DFT results

[PBEsol] WMoO₆ (P4cc, No. 103), under biaxial strain of -1% in the (001) plane (remark: doubtful): directionally averaged hole effective mass (harmonic mean) = 1.389 m₀
[optB88-vdW] Pb₂ZrSnO₆ (Pmm2, No. 25): directionally averaged hole effective mass (harmonic mean) = 0.694 m₀
[PBEsol] MgZn7S6Se2 (P3m1): directionally averaged hole effective mass (harmonic mean) = 0.394 m₀
[GFN1-xTB (tight binding)] W₂Mo₂S₃Se₅ (Pm, No. 6): directionally averaged hole effective mass (harmonic mean) = 1.066 m₀
[PBE] 3R delafossite CuYO₂ (remark: doubtful): directionally averaged hole effective mass (harmonic mean) = 1.671 m₀
[PW91] Au₈O₃S (P-42m, No. 111), under biaxial strain of +1.6% in the (001) plane: directionally averaged hole effective mass (harmonic mean) = 0.283 m₀
[RPBE] TiSiC₂ (P3m1, No. 156), under biaxial strain of +2.4% in the (0001) plane: directionally averaged hole effective mass (harmonic mean) = 0.409 m₀, strain energy = 11.88 meV per atom, average in-plane normal stress (+ tensile, − compressive) = 6.719 GPa
[PBE] CdZnSeTe (P3m1), +2.25% biaxial strain in the (11-20) plane, other dimensions held: directionally averaged hole effective mass (harmonic mean) = 0.154 m₀, strain energy = 8.738 meV per atom, average in-plane normal stress (+ tensile, − compressive) = 2.117 GPa
[r²SCAN+rVV10] NaAuC₂N₂ (R-3, No. 148), at 10 gigapascals (remark: doubtful: the gap is so narrow that the bands may be inverted): directionally averaged hole effective mass (harmonic mean) = 0.061 m₀
[RPBE] zinc-blende BeS (F-43m, No. 216): directionally averaged hole effective mass (harmonic mean) = 0.460 m₀
[PBE] β-Ge₃N₄, +2.4% strain along the [0001] axis, no transverse cell relaxation: directionally averaged hole effective mass (harmonic mean) = 1.504 m₀, strain energy = 8.154 meV per atom, longitudinal stress in uniaxial tension (+) or compression (−) = 8.573 GPa
[r2SCAN] InBN₂ (P3m1, No. 156): directionally averaged hole effective mass (harmonic mean) = 0.389 m₀
[PBE] SnSi₇C₈ (R3m, No. 160), under biaxial strain of +1% in the (0001) plane: directionally averaged hole effective mass (harmonic mean) = 0.624 m₀, strain energy = 3.466 meV per atom, average in-plane normal stress (+ tensile, − compressive) = 4.955 GPa
[PBE+rVV10L] h-BN, under biaxial strain of -4.5% in the (0001) plane (remark: doubtful): directionally averaged hole effective mass (harmonic mean) = 0.866 m₀
[PBEsol] LiBiBr4, sheet, +1% biaxial strain in its plane: directionally averaged hole effective mass (harmonic mean) = 1.060 m₀, strain energy = 0.647 meV per atom, average in-plane stress (tensile positive) = 0.231 N/m
[PBE] SnC2O6 (C222): directionally averaged hole effective mass (harmonic mean) = 2.383 m₀
[rSCAN] monoclinic KO₃Cl (P2₁/m, No. 11): directionally averaged hole effective mass (harmonic mean) = 6.499 m₀
[r²SCAN+D3(BJ)] Al₂PAs (P3m1, No. 156): directionally averaged hole effective mass (harmonic mean) = 0.366 m₀
[LDA] SrPbTi₂O₆ (P4/mmm, No. 123), under biaxial strain of -1% in the (001) plane: directionally averaged hole effective mass (harmonic mean) = 0.776 m₀, strain energy = 3.311 meV per atom, average in-plane normal stress (+ tensile, − compressive) = -4.332 GPa
[PBE] ScBiAl₂O₆ (R3, No. 146), under biaxial strain of +3% in the (0001) plane (remark: doubtful): directionally averaged hole effective mass (harmonic mean) = 1.864 m₀
[GLLB-SC] CdMg2ZnS3Se (Cm), -2.4% biaxial strain in the (001) plane: directionally averaged hole effective mass (harmonic mean) = 0.578 m₀
[r2SCAN] YTaO4 (P-4m2): directionally averaged hole effective mass (harmonic mean) = 1.411 m₀
[WC] AlPO₄ (I-4, No. 82): directionally averaged hole effective mass (harmonic mean) = 4.232 m₀
[r²SCAN+rVV10] CdSn3O4 (P4mm): directionally averaged hole effective mass (harmonic mean) = 0.847 m₀
[PBE+D4] InTe, sheet, on the lattice of InSe: directionally averaged hole effective mass (harmonic mean) = 0.206 m₀
[PBE] Cs₂LiPb₃I₉ (P-3m1, No. 164): directionally averaged hole effective mass (harmonic mean) = 0.171 m₀
[r2SCAN] rhombohedral Al₄C₃, under biaxial strain of +1.5% in the (0001) plane: directionally averaged hole effective mass (harmonic mean) = 0.704 m₀
[PBEsol] Sc₂YGaSiO₈ (Cm, No. 8) (remark: doubtful): directionally averaged hole effective mass (harmonic mean) = 2.617 m₀
[PBE] LaAl₃O₆ (R3, No. 146) (remark: doubtful): directionally averaged hole effective mass (harmonic mean) = 1.896 m₀
[PBE] Li₈SiGeO₈ (Amm2, No. 38), +1.6% strain along the [010] axis, no transverse cell relaxation: directionally averaged hole effective mass (harmonic mean) = 2.640 m₀
[LDA] Tl2ClBr (P4mm), on the lattice of Cs2ClBr: directionally averaged hole effective mass (harmonic mean) = 0.524 m₀
[LAK] La₄Y₂O₉ (C2/m, No. 12), under biaxial strain of +2% in the (001) plane (remark: doubtful): directionally averaged hole effective mass (harmonic mean) = 4.192 m₀